{"formula": "Ru (0001), bare", "case": "reaction SiH2(NEt2)2 → SiH(NEt2)2* + H* (SiH2(NEt2)2 = bis(diethylamino)silane) at a full inhibitor layer of butanethiol (bound by BuSH → C4H9S* + ½ H2; 5.7 per nm²), less one molecule per cell,, 1.57 nm² surface unit cell", "xc": "rev-vdW-DF2//r2SCAN+rVV10", "remark": "not checked against measurements; an unconfirmed saddle", "ΔE_TS (vs. separated reactants) [eV]": 0.91, "activation barrier from the adsorbed state [eV]": 1.50}
{"formula": "bare TiN(100) surface", "case": "reaction MoCl5 → MoCl4* + Cl* at a full inhibitor layer of phenylphosphonic acid (bound by PhPO3H2 → PC6H6O3* + ½ H2; 4.5 per nm²), 1.78 nm² surface unit cell", "xc": "optB88-vdW//r2SCAN+rVV10", "remark": "not checked against measurements; the top may be a constrained point on the way into the layer", "ΔE_TS (vs. separated reactants) [eV]": -0.04, "E_TS(inhibited) − E_TS(uninhibited), each at its best site [eV]": 5.03}
{"formula": "W (110), bare", "case": "reaction [C4H9S]* + MoCp2H2 → H* + [C4H9S]MoH(C5H5)2 (MoCp2H2 = bis(cyclopentadienyl)dihydridomolybdenum) at a full inhibitor layer of butanethiol (bound by BuSH → C4H9S* + ½ H2; 6.1 per nm²), less one molecule per cell,, 1.48 nm² surface unit cell", "xc": "rev-vdW-DF2//r2SCAN+rVV10", "remark": "not checked against measurements; from a constrained structure, not a true saddle; the reference layer relaxed to a lower form; the top may be a constrained point on the way into the layer", "ΔE_TS (vs. separated reactants) [eV]": 2.96, "activation barrier from the adsorbed state [eV]": 3.42}
{"formula": "amorphous Si3N4 with 4.3 NH2 and 4.3 NH per nm²", "case": "reaction N-H* + Mn(iPr-amd)2 → N-Mn(iPr-amd)* + HiPr-amd (Mn(iPr-amd)2 = bis(N,N'-diisopropylacetamidinato)manganese), 2.33 nm² cell", "xc": "r2SCAN+rVV10", "remark": "this method missed its lab check on barriers; a higher saddle may lie on the way; its edge-sharing tetrahedra may be unusually reactive; one patch of a glass that a learned potential made; the slab has a lower form", "ΔE_TS (vs. separated reactants) [eV]": -1.14}
{"formula": "bare Cu(111)", "case": "reaction Ru(EtCp)2 → C14H17Ru* + H* (by C-H scission; Ru(EtCp)2 = bis(ethylcyclopentadienyl)ruthenium) at a full inhibitor layer of 1-hexene (bound by BuCHCH2 → C6H11* + ½ H2; 2.7 per nm²), 1.48 nm² cell", "xc": "rev-vdW-DF2//r2SCAN+rVV10", "remark": "not checked against measurements; an unconfirmed saddle", "ΔE_TS (vs. separated reactants) [eV]": 0.91, "activation barrier from the adsorbed state [eV]": 1.68, "E_TS(inhibited) − E_TS(uninhibited), each at its best site [eV]": 0.57}
{"formula": "model SiOCH: methylated a-SiO2, 2.8 Si-CH3 nm⁻², 1.4 OH nm⁻²", "case": "reaction O-[C3H9Si]* + NiCp2 → O-Ni(C5H5)* + [C3H9Si]C5H5 (NiCp2 = bis(cyclopentadienyl)nickel) at a full inhibitor layer of (dimethylamino)trimethylsilane (bound by SiMe3(NMe2) + H* → SiC3H9* + C2H7N; 0.7 per nm²), 1.45 nm² surface unit cell", "xc": "rev-vdW-DF2//r2SCAN+rVV10", "remark": "not checked against measurements; an unconfirmed saddle; its electronic state is in doubt; one patch of a glass that a learned potential made; the slab may have a lower form", "ΔE_TS (vs. separated reactants) [eV]": 2.24, "activation barrier from the adsorbed state [eV]": 2.78}
{"formula": "(110)-oriented Mo with a (2×1) superstructure of O in threefold hollows (one O per two surface Mo atoms)", "case": "reaction Ru(EtCp)2 → C14H17Ru* + H* (by C-H scission, on the surface's metal atoms; Ru(EtCp)2 = bis(ethylcyclopentadienyl)ruthenium) at a full inhibitor layer of (dimethylamino)trimethylsilane (bound by SiMe3(NMe2) → SiC3H9* + C2H6N*; 1.1 per nm²), 1.82 nm² surface unit cell", "xc": "r2SCAN+rVV10", "remark": "not checked against measurements; an unconfirmed saddle; the inhibitors move aside, over an unknown barrier", "ΔE_TS (vs. separated reactants) [eV]": 0.36, "activation barrier from the adsorbed state [eV]": 1.29, "E_TS(inhibited) − E_TS(uninhibited), each at its best site [eV]": 0.79}
{"formula": "hydroxylated monoclinic HfO2(-111), with 2.3 terminal OH and 2.3 bridging OH per nm²", "case": "reaction Ru(tmm)(CO)3 → Ru(tmm)(CO)2* + CO (Ru(tmm)(CO)3 = tricarbonyl(trimethylenemethane)ruthenium) at a full inhibitor layer of (dimethylamino)trimethylsilane (bound by SiMe3(NMe2) + H* → SiC3H9* + C2H7N; 3.1 per nm²), 1.31 nm² cell", "xc": "rev-vdW-DF2//r2SCAN+rVV10", "remark": "not checked against measurements; from a constrained structure, not a true saddle", "ΔE_TS (vs. separated reactants) [eV]": 4.61, "activation barrier from the adsorbed state [eV]": 4.97, "E_TS(inhibited) − E_TS(uninhibited), each at its best site [eV]": 3.81}
{"formula": "amorphous Al2O3 film surface with an areal OH density of 7.2/nm²", "case": "reaction O-H* + MoO2Cl2 → O-MoO2Cl* + HCl at a full inhibitor layer of octylphosphonic acid (bound by OctPO3H2 → OctPO3H2*; 4.5 per nm²), less one molecule per cell,, 1.11 nm² surface unit cell", "xc": "rev-vdW-DF2//r2SCAN+rVV10", "remark": "not checked against measurements; from a constrained structure, not a true saddle; one patch of a glass that a learned potential made; the reference layer relaxed to a lower form; the slab has a lower form; the top may be a constrained point on the way into the layer", "ΔE_TS (vs. separated reactants) [eV]": 0.50}